| Crystal | Symmetry | System | Functional | Remark | Result | observed |
|---|---|---|---|---|---|---|
| Ga$_{2}$BAs$_{3}$ | P3m1, No. 156 | (11-20) surface plane, 7.7 Å thick layer | DFT (PBEsol) | doubtful: it includes the strain energy of another functional's geometry | surface energy 0.5 J/m² | - |
| zirconium(IV) sulfide (ZrS$_{2}$) | P2$_{1}$/c, No. 14 | - | rev-vdW-DF2 | doubtful: it includes the strain energy of another functional's geometry | formation energy -1.7 eV per atom | ZrS2 (P-3m1): formation enthalpy -135.3 kcal/mol (298 K) |
| TiNbC2 | R-3m | (11-20) surface, 7.7 Å film | DFT (PBE) | doubtful: it includes the strain energy of another functional's geometry | surface energy 3.4 J/m² | - |
| Li2TaNbO6 | R-3 | - | MS2 | - | calculated band gap 2.9 eV | - |
| MgHgS$_{2}$ | R3m, No. 160 | S-site N (next to 1 Hg and 3 Mg), biaxially strained by +1.5% in the (0001) plane ({111} in cubic notation), 25% replaced by nitrogen | AM05 | doubtful: differences from other cells or methods may come from unequal k-meshes, smearings or other settings | largest spin moment on one atom 0.771 μB | - |
| CuPt-ordered InAlP2 | R3m | (11-20) surface, 4.0 Å film | DFT (PBEsol) | - | electron affinity 3.8 eV | - |
| Ta2O5 | Cmmm | (010) surface, 19.5 Å film | WC | - | electron affinity 4.7 eV | Ta2O5 (phase not stated): electron affinity 3.3 eV |
| K$_{2}$CuAs | Cmcm, No. 63 | (010) surface plane, 19.1 Å thick layer | PBE+D3 | - | work function 1.9 eV | - |
| WNbSe2Te2 | P3m1 | Bi substituting for Nb, 1 in 4 | PET-OMAD-S (machine-learned potential) | doubtful: it includes the strain energy of another functional's geometry | substitution energy 3.4 eV | - |
| PtCu | P-6m2 | (11-20) surface, 8.2 Å film | optB88-vdW | doubtful: it includes the strain energy of another functional's geometry | surface energy 2.0 J/m² | - |
| ZrSSe | P3m1, No. 156 | isolated sheet, 2-layer slab | r²SCAN+D3(BJ) | - | cleavage energy 0.4 J/m² | - |
| antimony (Sb) | - | (0001) surface slab, ~11 Å thick, outermost Sb replaced by As | WC | doubtful | density of states within about 0.2 eV of the Fermi level 0.165 states/eV per atom | - |
| rhombohedral BiFeO3 | R3c | neutral O vacancy, 40-atom cell | r²SCAN+rVV10 | - | calculated widest gap near the Fermi level 0.841 eV; calculated gap between filled and empty levels 0.841 eV | - |
| Ti2IrPdSi4 | Pm | neutral Ti vacancy (site 2 of 2), 32-atom cell | DFT (PBEsol) | - | mean outward shift of the defect site's first shell of neighbours -0.099 Å; largest shift of a host atom 0.189 Å | - |
| Al3AsSb2 | P-4m2 | - | DFT (PBE) | - | lattice constant a 4.294 Å; lattice constant c 18.17 Å | - |
| CoNiSi$_{4}$ | P4/mmm, No. 123 | (101) surface plane, 6.2 Å thick layer | DFT (PBEsol) | - | work function 5.0 eV | - |
| In$_{2}$GaAlP$_{4}$ | P3m1, No. 156 | Al-site Hg, 1 of 4 replaced | DFT (PBE) | doubtful | net spin moment of the cell 0.214 μB; largest spin moment on one atom 0.015 μB | - |
| Pt$_{2}$Ni$_{5}$ | R-3m, No. 166 | Ni-site Fe (site 1 of 3), 5% Fe substitution | DFT (PBEsol) | doubtful | density of states within about 0.4 eV of the Fermi level 1.359 states/eV per atom; spin polarisation near the Fermi level -61.67 %; net spin moment of the cell 17.68 μB; largest spin moment on one atom 2.958 μB | - |
| HZO (HfZrO$_{4}$) | Pmmn, No. 59 | (010) surface plane, 5.4 Å thick layer | HSE06@PBE | - | ionization potential 5.8 eV | - |
| hexagonal zinc(II) selenide | - | - | DFT (PBE) | - | calculated smallest direct gap 1.413 eV | band gap 2.79 eV (wurtzite, 300 K, direct) |
| AgInGe$_{2}$O$_{6}$ | R-3, No. 148 | - | DFT (PBEsol) | doubtful | hole mass (harmonic mean over directions) 2.551 m_e | - |
| boron nitride (BN) | P-6m2, No. 187 | N-site S (site 1 of 2), 1 of 18 replaced | rev-vdW-DF2 | - | net spin moment of the cell 1 μB | - |
| Nb$_{3}$CN$_{2}$ | Immm, No. 71 | (001) surface plane, 18.8 Å thick layer | DFT (PBEsol) | - | work function 3.5 eV | - |
| NiCu$_{4}$ | C2/m, No. 12 | (001) surface plane, 10.9 Å thick layer | PET-OMat-S (machine-learned potential) | - | surface energy 1.7 J/m² | - |